At the LAK on r2SCAN geometries level, a Zn atom (bonded to 4 O and 1 H; to 3 O without the defect; 1.76 Å from the defect) at an O vacancy holding one H (charge +1; as H on metal; the missing O was bonded to 1 Ga and 2 Zn; nearest metals Zn at 2.1 Å, Ga at 2.2 Å, Zn at 2.5 Å, Zn at 3.3 Å and Ga at 3.8 Å) in low-density non-crystalline InGaZnO₄ (mass density 5.53 g/cm³) (remark: such values missed their lab check; a learned potential made the glass; includes a lasting rearrangement of the glass) shows a ⁶⁷Zn quadrupole coupling constant (C_Q) of 29.1 MHz.